First-principles data

With AM05, we obtain for Ga₅P₄As (#119) a harmonic average of the effective mass of holes over crystal directions of 0.186 m₀. Calculations on Al₅PSb₄ (#160) with N12 yield a harmonic average of the effective mass of holes over crystal directions of 0.198 m₀.